Calculated properties

| Crystal | Symmetry | Case | Functional | Remark | Result |
|---|---|---|---|---|---|
| Rb2LiAlH6 | P-3m1 | - | r2SCAN+D3(BJ)-ATM | - | calculated largest gap near EF 3.075 eV; calculated electronic gap between occupied and empty levels 3.075 eV |
| MgPd₄In₃ | I4/mmm, No. 139 | - | GGA-PBEsol | - | mean density of states in a window of roughly ±0.4 eV centred on EF 0.347 states/eV per atom |
| Mg₇Zn | P-6m2, No. 187 | neutral missing zinc atom, 48-atom simulation cell | GGA-PBEsol | doubtful | mean density of states in a window of roughly ±0.4 eV centred on EF 0.341 states/eV per atom |
| HfMoGe | P31m, No. 157 | - | r2SCAN+SOC | - | mean density of states in a window of roughly ±0.4 eV centred on EF 0.807 states/eV per atom |
| Ti₂TaRh₃ | P4/mmm, No. 123 | - | GGA-PBEsol | - | wavenumber of the lowest-lying optical phonon at the Brillouin zone centre (negative if imaginary) 75.91 cm^-1 |
| MnScBiFeO6 | R3 | - | LAK | doubtful: it includes the strain energy of another functional's geometry | formation energy referenced to the R-3 phases of MnBi₂FeO₆ and MnSc₂FeO₆ 24.44 meV per atom |
| SnP₂O₆F₂ | P-3, No. 147 | - | r2SCAN+D3(BJ) | - | calculated band-gap energy 5.44 eV |
| Cu2HgSnS2Se2 | C2 | Cl substituting for S, 1 in 8 | GGA-PBEsol | - | substitution energy E_sub 0.22 eV |
| Zr₃O(11-20) surface | P6₃22, No. 182 | thickness t = 11.2 Å | GGA-PBEsol | - | electron work function 3.38 eV |
| LiScRhSb | F-43m | neutral Sb vacancy, 64-atom cell, from the pure elements | MACE-MPA-0 (machine-learned potential) | - | defect formation enthalpy ΔHf 2.74 eV |
| Hf₂Mn₃Ge | P6₃/mmc, No. 194 | - | SevenNet-0 (machine-learned potential) | - | V/N 14.8 Å³/atom |
| KLiCu₂Cl₄ | I222, No. 23 | - | MACE-MPA-0+D3(BJ) (machine-learned potential) | - | bulk elastic modulus 16 GPa |
| YHfP2 | R-3m | (11-20) surface, 7.6 Å film | r2SCAN+SOC | - | electron work function 3.65 eV |
| NiCu₃ | R-3m, No. 166 | platinum at the copper position (site 3 of 4), 16.7% Pt doping | LDA | - | mean density of states in a window of roughly ±0.4 eV centred on EF 0.764 states/eV per atom |
| Zr₃ZnIn₂(110) surface | P4/mmm, No. 123 | thickness t = 4.4 Å | r²SCAN | - | E_surf 1.45 J m-2 |
| Si₁₁C | P3m1, No. 156 | boron at the carbon position, substitution level 1/4 | r²SCAN | - | cell length a 3.714 Å; unit-cell edge length c 18.65 Å; mean separation between the doped site and its nearest neighbour (NN) 2.017 Å; ΔV_atom/V_atom 0.264 % |
| Fr₃Bi | I4/mmm, No. 139 | - | GGA-PBEsol | - | bulk elastic modulus 10 GPa |
| K₃OBr(100) surface | P4/mbm, No. 127 | thickness t = 18.2 Å | r²SCAN | - | CBM depth below vacuum 0.61 eV |
| Au₄Al(001) surface | P2₁3, No. 198 | thickness t = 10.4 Å | GGA-PBEsol | - | mean density of states in a window of roughly ±0.2 eV centred on EF 0.274 states/eV per atom |
| SnGe₇ | P-4m2, No. 115 | neutral tin antisite on the germanium site (site 1 of 4), supercell size: 32 atoms, chemical potential limit: Sn-rich | r2SCAN+SOC | doubtful: it includes the strain energy of another functional's geometry | defect formation enthalpy ΔHf 0.21 eV |
| KCrOsO₆ | P312, No. 149 | - | GGA-PBEsol | not the ground state | mean density of states in a window of roughly ±0.2 eV centred on EF 0.573 states/eV per atom; spin polarisation of the electronic states near the Fermi level 11.50 %; largest on-site spin moment 1.356 μ_B |
| LaYAl₂ | P4/mmm, No. 123 | - | GGA-PBEsol | - | V/N 24.5 Å³/atom |
| W₃VS₇Se | Pm, No. 6 | - | TM | - | mean density of states in a window of roughly ±0.4 eV centred on EF 0.291 states/eV per atom |
| Bi₂Te₂Se(010) surface | P2₁/m, No. 11 | thickness t = 6.5 Å | LDA | doubtful: it includes the strain energy of another functional's geometry | E_surf 0.49 J m-2 |
| PtNi₃(010) surface | C2/m, No. 12 | thickness t = 5.2 Å | GGA-PBEsol | - | electron work function 4.85 eV |
| Ti₂CuAl₃ | P6₃/mmc, No. 194 | - | HSE | - | net spin moment 0.31 μ_B/atom |
| YRh₂NiSi₂ | Imma, No. 74 | neutral missing yttrium atom, 36-atom supercell, referenced to the pure elements | SOGGA | doubtful: it includes the strain energy of another functional's geometry | defect formation enthalpy ΔHf 4.20 eV |
| BaIn₂Po₄ | I422, No. 97 | - | GGA-PBEsol | - | V/N 38.2 Å³/atom |
| Y2Pt4Ga3Si | P-4m2 | Pb substituting for Si, 1 in 4 | GGA-PBEsol | - | mean density of states in a window of roughly ±0.4 eV centred on EF 0.469 states/eV per atom |
| Hf4CN3 | P4/mmm | - | SevenNet-0 (machine-learned potential) | - | stiffness matrix element C44 83.20 GPa; ν (Hill average) 0.310; longitudinal wave velocity of the polycrystalline aggregate 5.418 km s⁻¹; polycrystalline transverse sound velocity 2.844 km s⁻¹; elastic Debye temperature θD 415.0 K |
| Hf₂IrSi₂(100) surface | Immm, No. 71 | thickness t = 3.8 Å | HSE | - | calculated band-gap energy 0.00 eV |
| Ta₂Nb₂MoSe₁₀ | R3m, No. 160 | neutral missing selenium atom (site 8 of 10), 45-atom simulation cell | HISS | - | mean density of states in a window of roughly ±0.4 eV centred on EF 0.418 states/eV per atom |